First-principles data

According to r2SCAN+rVV10, the Zr_Co defect in α-Co [P63/mmc] (1/36 substitution) (remark: doubtful: it includes the strain energy of another functional's geometry) has a substitution energy E_sub of 0.71 eV.

According to HSE12s, the Au_Ag defect (site 1 of 3) in Cu4Ag5 [R3] (Au doping level: 20%) has an electronic DOS in a window of about ±0.4 eV centered on the Fermi energy of 0.233 states/eV per atom.